DFT results

Q: What does LDA give for W2SeO9 (P4/mmm) (remark: doubtful: it includes the strain energy of another functional's geometry)?
A: The E_f is -1.7 eV atom⁻¹.

Q: What does vdW-DF-C09 give for SnSi2Ge3 (P3m1) (remark: doubtful: it includes the strain energy of another functional's geometry)?
A: The E_f is 0.1 eV atom⁻¹.

Task: estimate the MACE-MPA-0 (machine-learned potential) result for orthorhombic BaCaHf2O6 (Pmm2, #25).
Answer: E_f -3.5 eV atom⁻¹

Task: estimate the PBE result for tetragonal Pt5ZnAs (P4/mmm, #123).
Answer: E_f -0.3 eV atom⁻¹

Q: What does PBE+U give for monoclinic LaMnF7 (P21, #4)?
A: The E_f is -3.4 eV atom⁻¹.

Task: estimate the PBE result for rhombohedral CuGe3SSe3 (R3m, #160).
Answer: E_f -0.2 eV atom⁻¹

Task: estimate the PBEsol result for VNbO4 (P21).
Answer: E_f -2.6 eV atom⁻¹

Q: What does rev-vdW-DF2 give for 24R-SiC (R3m)?
A: The E_f is -0.3 eV atom⁻¹.
When SiC (phase not stated) is measured, the formation enthalpy is -15 kcal/mol, or -0.325 eV/atom (298 K).

Q: What does r2SCAN give for trigonal Ga5InN6 (P3m1, #156) (remark: doubtful: it includes the strain energy of another functional's geometry)?
A: The E_f is -0.5 eV atom⁻¹.

Q: What does r2SCAN+rVV10 give for orthorhombic WMo2ReS8 (Pmm2, #25) (remark: doubtful: it includes the strain energy of another functional's geometry)?
A: The E_f is -0.9 eV atom⁻¹.

Task: estimate the PBEsol result for orthorhombic LiAgH2 (Pmn21, #31).
Answer: E_f -0.2 eV atom⁻¹

Q: What does PBEsol give for hexagonal SiGe (P63/mmc, #194) (remark: doubtful: it includes the strain energy of another functional's geometry)?
A: The E_f is 0.3 eV atom⁻¹.

Task: estimate the AM05 result for LiPt7 (Fm-3m).
Answer: E_f -0.2 eV atom⁻¹

Q: What does SevenNet-0 (machine-learned potential) give for orthorhombic In4P3Sb (Amm2, #38)?
A: The E_f is -0.2 eV atom⁻¹.

Q: What does r2SCAN+rVV10 give for orthorhombic Na4Co4PAs3 (Pmm2, #25) (remark: doubtful: it includes the strain energy of another functional's geometry)?
A: The E_f is -0.4 eV atom⁻¹.

Q: What does PET-OMat-S (machine-learned potential) give for trigonal LiAgB2Ge2 (P-3m1, #164)?
A: The E_f is 0.3 eV atom⁻¹.

Q: What does SevenNet-l3i5 (machine-learned potential) give for monoclinic Sb4PO4Cl (C2/m, #12)?
A: The E_f is -0.9 eV atom⁻¹.

Task: estimate the PBEsol result for ZrHf3N4 (R-3m) (remark: doubtful: it includes the strain energy of another functional's geometry).
Answer: E_f -2.0 eV atom⁻¹

Task: estimate the MACE-MPA-0 (machine-learned potential) result for monoclinic In3Sn2 (C2/m, #12) (remark: doubtful: it relaxed to a cell whose proportions differ from the given one's by over 8%).
Answer: E_f 0.0 eV atom⁻¹

Task: estimate the PBEsol result for trigonal Ba2CrVS6 (P-3m1, #164).
Answer: E_f -1.4 eV atom⁻¹

Task: estimate the PBE result for Ga2AlP2Sb (P3m1).
Answer: E_f -0.3 eV atom⁻¹

Task: estimate the SevenNet-0 (machine-learned potential) result for tetragonal NiZrP2 (P4/nmm, #129).
Answer: E_f -1.0 eV atom⁻¹

Q: What does PBE give for orthorhombic Zr3VTi4Si8 (Pmm2, #25)?
A: The E_f is -0.5 eV atom⁻¹.

Q: What does r2SCAN+D3(BJ)-ATM give for rhombohedral Hf2ZrGeO8 (R3m, #160) (remark: doubtful: it includes the strain energy of another functional's geometry)?
A: The E_f is -3.1 eV atom⁻¹.

Task: estimate the MACE-MPA-0 (machine-learned potential) result for rhombohedral SnGeSeTe (R3m, #160).
Answer: E_f -0.3 eV atom⁻¹

Task: estimate the RPBE result for B2 CoAl (Pm-3m) (remark: doubtful: it includes the strain energy of another functional's geometry).
Answer: E_f -0.6 eV atom⁻¹
In experiments on CoAl (Pm-3m), the formation enthalpy is -108.4 kJ/mol (B2).

Task: estimate the PBE+D3(BJ) result for trigonal ZnS (P3m1, #156) (remark: doubtful: it includes the strain energy of another functional's geometry).
Answer: E_f -0.9 eV atom⁻¹
Experiment gives ZnS (zinc blende, F-43m) a formation enthalpy of -203 kJ/mol (298 K).

Q: What does PBE+D3(BJ) give for trigonal TiMo2ReS8 (P3m1, #156)?
A: The E_f is -0.9 eV atom⁻¹.

Task: estimate the PBEsol result for rhombohedral HfZr4Se10 (R-3m, #166) (remark: doubtful: it includes the strain energy of another functional's geometry).
Answer: E_f -1.0 eV atom⁻¹

Task: estimate the RPBE result for trigonal Hg4SeTe3 (P3m1, #156).
Answer: E_f -0.3 eV atom⁻¹

Q: What does revPBE give for monoclinic FeZnO2 (C2/m, #12) (remark: not the ground state)?
A: The E_f is -1.2 eV atom⁻¹.

Task: estimate the MACE-MPA-0 (machine-learned potential) result for orthorhombic Nb3Hf2C2N3 (Imm2, #44).
Answer: E_f -1.1 eV atom⁻¹